First-principles data

compound; case; method; remark; ΔE_diss(0 K) [eV]
formation of the I⁺ fragment ion from gaseous SiHBrI⁺ by neutral loss of SiHBr; -; ωB97M-V//ωB97X-D3(BJ); not checked against measurements; 4.60
formation of the Cl⁺ fragment ion from gaseous AlCl2(NH2)⁺ by neutral loss of AlCl(NH2); -; ωB97M-V//ωB97X-D3(BJ); not checked against measurements; 8.26
the gas-phase dissociation Ga(acac)3⁻ → Ga(acac)2 + acac⁻; acac: acetylacetonato; ωB97M-V//ωB97X-D3(BJ); not checked against measurements; 1.65
gas-phase dissociation NEt3⁺ → CH3CHN(CH2CH3)2⁺ + H; parent molecule: triethylamine; ωB97M-V//ωB97X-D3(BJ); not checked against measurements; 1.32